DFT results

A (10-10) slab of zirconium nitride (P63/mmc, hexagonal) (8.2-Å-thick slab) was studied in GGA-PBEsol, where its average DOS within approximately ±0.2 eV of the Fermi level equals 0.382 states/eV per atom.
A (11-20) slab of R8 germanium (7.5 Å film with H-terminated surfaces) was studied in LDA, where its ionisation energy equals 4.80 eV.